r²SCAN+rVV10 run on C17H12BrClN2O (P-1) finished: valence-band hole effective mass at an angle of 4° to a = 1.3 m_0, hole effective mass mh* at 13° to the [011] axis = 14 m_0
DFT-HSE06 run on Sr2Mn2SnO8 (C2/m) finished: theoretical Eg^dir = 3.40 eV, theoretical band gap with SOC = 3.33 eV
DFT-r2SCAN run on Y4Pt2Zn (R-3m) finished: 4d-projected electron count per Y site in the occupied bands = 2.1, Y 4d-band center vs. EF (occupied states) = -2.24 eV, 5d-projected electron count per Pt site in the occupied bands = 9.0, Pt 5d-band center vs. EF (occupied states) = -3.70 eV, 3d-projected electron count per Zn site in the occupied bands = 9.9, Zn 3d-band center vs. EF (occupied states) = -7.40 eV
DFT-r2SCAN run on SmRhIn (P-62m) finished: incompressibility = 103 GPa
DFT-r2SCAN run on potassium silver carbonate (Ibca) finished: n-type DOS effective mass = 2.4 m_0, Nc at 300 K = 9e+19 cm⁻³, energy distance from the lowest conduction band to the next = 0.40 eV, effective mass of a hole (m*h) = 4.8 m_0, DOS effective mass m*_DOS (holes) = 8.5 m_0, valence-band effective DOS at 300 K = 6.3e+20 cm⁻³
r²SCAN+U shifted to the HSE06 gap run on Nd2ZnMnO6 (C2/m) (remark: 4f levels left out) finished: direct absorption onset at α = 1 μm⁻¹ = 3.71 eV, theoretical E_onset − Eg = 0.22 eV, direct absorption onset at α = 10 μm⁻¹ = 3.95 eV, optical absorption coefficient for vertical transitions at a wavelength of 589 nm = 0.00 per μm, η_max of an ideal 0.5 μm thick solar cell (direct transitions only) = 0.5 %
DFT-r2SCAN run on LaScSn (I4/mmm) finished: R(450 nm) = 42 %, R(550 nm) = 46 %, R(633 nm) = 49 %, R(650 nm) = 50 %
DFT-r2SCAN run on LaFeNiAs2 (I-4m2) finished: logarithmic derivative of the magnetic moment with respect to volume = 0.79, bulk modulus under hydrostatic loading = 90.5 GPa